According to rigid-ion Morse (force field), ordered Ge0.5Si0.5O2 in No. 216 has a minimum optical phonon frequency ω_min at the Γ point (imaginary modes negative) of 75.07 cm-1.
According to PET-OMat-S (machine-learned potential), a sheet of ZrTe2I2 has a minimum optical phonon frequency ω_min at the Γ point (imaginary modes negative) of 38.42 cm-1.
According to DFT-r2SCAN, hcp Y has a minimum optical phonon frequency ω_min at the Γ point (imaginary modes negative) of 86.55 cm-1.
According to DFT-PBEsol, Cs2SeBr6 in No. 225 (+2.4% [111] uniaxial strain) has a minimum optical phonon frequency ω_min at the Γ point (imaginary modes negative) of 34.33 cm-1, a mean clamped-ion dielectric constant of 4.407, a mean long-wavelength refractive index of 2.099 and a linear birefringence (e-ray index minus o-ray index) of -0.044.
At the PET-OMat-S (machine-learned potential) level, GePbCSn in No. 115 shows a minimum optical phonon frequency ω_min at the Γ point (imaginary modes negative) of 39.88 cm-1.
According to DFT-PBEsol, MgGeN2 in No. 166 ((0001) in-plane biaxial strain of +2%, no out-of-plane cell relaxation) has a minimum optical phonon frequency ω_min at the Γ point (imaginary modes negative) of 197.3 cm-1, a mean clamped-ion dielectric constant of 6.655, a mean long-wavelength refractive index of 2.580 and a linear birefringence (e-ray index minus o-ray index) of -0.244.
According to PET-OMat-S (machine-learned potential), RuNi2Si6 in No. 164 has a minimum optical phonon frequency ω_min at the Γ point (imaginary modes negative) of 65.20 cm-1.
According to MACE-MPA-0 (machine-learned potential), ordered Ga0.5Al0.5P0.5Sb0.5 in No. 160 ((0001) in-plane biaxial strain of +2%, no out-of-plane cell relaxation) has a minimum optical phonon frequency ω_min at the Γ point (imaginary modes negative) of 70.83 cm-1.
According to DFT-PBE, TiSiC2 in No. 156 (under 9 GPa pressure) has a minimum optical phonon frequency ω_min at the Γ point (imaginary modes negative) of 82.37 cm-1, a mean clamped-ion dielectric constant of 12.61 and a mean long-wavelength refractive index of 3.550.
According to SevenNet-l3i5 (machine-learned potential), Sn5OSe4 in No. 139 has a minimum optical phonon frequency ω_min at the Γ point (imaginary modes negative) of -163.0 cm-1.
According to SevenNet-l3i5 (machine-learned potential), ZrN in No. 194 (under uniaxial strain of -3% in the [1-100] direction, other dimensions fixed) has a minimum optical phonon frequency ω_min at the Γ point (imaginary modes negative) of 175.7 cm-1.
According to DFT (LDA), LiAuF6 in No. 148 (-1.6% isotropic strain within the (0001) plane) has a minimum optical phonon frequency ω_min at the Γ point (imaginary modes negative) of 165.7 cm-1.
At the PBE+D3(BJ) level, W3S5Se in No. 8 shows a minimum optical phonon frequency ω_min at the Γ point (imaginary modes negative) of 131.0 cm-1.
At the SevenNet-l3i5 (machine-learned potential) level, La3TiO6 in No. 189 shows a minimum optical phonon frequency ω_min at the Γ point (imaginary modes negative) of 74.40 cm-1.
According to DFT-PBEsol, Hg4SeTe3 in P3m1 has a minimum optical phonon frequency ω_min at the Γ point (imaginary modes negative) of 16.81 cm-1.
According to DFT-PBEsol, CuInTe2 in No. 166 has a minimum optical phonon frequency ω_min at the Γ point (imaginary modes negative) of 55.38 cm-1.
According to PET-OMat-S+D3(BJ) (machine-learned potential), YAgSeTe in No. 160 has a minimum optical phonon frequency ω_min at the Γ point (imaginary modes negative) of 56.21 cm-1.
At the PET-MAD-S 1.6 (machine-learned potential) level, VWN in No. 8 shows a minimum optical phonon frequency ω_min at the Γ point (imaginary modes negative) of 98.03 cm-1.
According to SevenNet-l3i5 (machine-learned potential), RuIrNiAl in No. 160 has a minimum optical phonon frequency ω_min at the Γ point (imaginary modes negative) of 76.13 cm-1.
According to MACE-MPA-0 (machine-learned potential), ordered AlP0.75As0.25 in No. 8 has a minimum optical phonon frequency ω_min at the Γ point (imaginary modes negative) of 96.96 cm-1.
According to DFT-PBE, wurtzite CdO (+1% isotropic strain within the (11-20) plane) has a minimum optical phonon frequency ω_min at the Γ point (imaginary modes negative) of 48.39 cm-1.
According to DFT (LDA), trigonal Te in No. 154 has a minimum optical phonon frequency ω_min at the Γ point (imaginary modes negative) of 78.34 cm-1.
At the PET-MAD-S 1.6+D3(BJ) (machine-learned potential) level, ordered InSe0.5S0.5 in No. 187 shows a minimum optical phonon frequency ω_min at the Γ point (imaginary modes negative) of 20.08 cm-1.
At the DFT-PBEsol level, In3PAsSb in No. 44 shows a minimum optical phonon frequency ω_min at the Γ point (imaginary modes negative) of 38.47 cm-1.
According to PET-OMat-S (machine-learned potential), TiPtAl2 in Pmc21 has a minimum optical phonon frequency ω_min at the Γ point (imaginary modes negative) of 16.13 cm-1.
At the MEAM (force field) level, L10 FePd (under 5 GPa pressure) shows a minimum optical phonon frequency ω_min at the Γ point (imaginary modes negative) of 138.0 cm-1.
At the SevenNet-0 (machine-learned potential) level, a freestanding sheet of CuO (remark: doubtful) shows a minimum optical phonon frequency ω_min at the Γ point (imaginary modes negative) of 219.3 cm-1.
According to DFT-PBE, ZrCoBi in F-43m (-0.5% uniaxial strain along [001]) has a minimum optical phonon frequency ω_min at the Γ point (imaginary modes negative) of 170.8 cm-1.
According to DFT-PBEsol, ordered InSb0.75P0.25 in No. 215 has a minimum optical phonon frequency ω_min at the Γ point (imaginary modes negative) of 42.77 cm-1.
According to Stillinger-Weber (force field), HgZnSTe in P3m1 has a minimum optical phonon frequency ω_min at the Γ point (imaginary modes negative) of 66.01 cm-1.
At the PET-OMat-S (machine-learned potential) level, Ni3Cd3Te4 in No. 6 shows a minimum optical phonon frequency ω_min at the Γ point (imaginary modes negative) of 34.06 cm-1.
According to PET-OMat-S (machine-learned potential), ErVO4 in No. 119 has a minimum optical phonon frequency ω_min at the Γ point (imaginary modes negative) of -452.7 cm-1.